Bi1 O12 Sc6 (space group R-3, no. 148) by HSE06 → density of states within about 0.4 eV of the Fermi level 0.430 states/eV per atom
SrSn2As2 (space group R-3m), (11-20) surface, 6.3 Å film by r2SCAN → surface energy 0.5 J/m²
NiBi2F8, Pb substituting for Bi in a sheet, 1 in 6 by SCAN+rVV10 (remark: not the ground state) → net spin moment of the cell 7 μB, largest spin moment on one atom 1.820 μB
Pb2 Sr1 Te3 (space group P-3m1, no. 164), neutral V(Te) (next to 3 Pb and 3 Sr), 24-atom host supercell by HSE06 → calculated widest gap near the Fermi level 0.921 eV, calculated gap between filled and empty levels 0.921 eV